Within DFT-LDA, a neutral P vacancy (next to 3 Al and 1 Ga) in GaAl4P5 (space group Imm2) (30-atom cell, from the pure elements) (remark: doubtful: it includes the strain energy of another functional's geometry) is found to have a formation energy of 4.30 eV. Hg substituting for Al in InAlN2 (space group I-42d) (1 in 10) was studied in PBE+D3(BJ) (remark: doubtful: a missing or small moment may come from starting with too little spin, or none), where its calculated widest gap near the Fermi level equals 0.988 eV. As measured, Al0.5In0.5N (alloy, wurtzite, P63mc) has an optical gap of 2.56 eV (film, sputtered on sapphire, degenerate n-type 10^20-10^21 cm-3, Burstein-Moss shifted).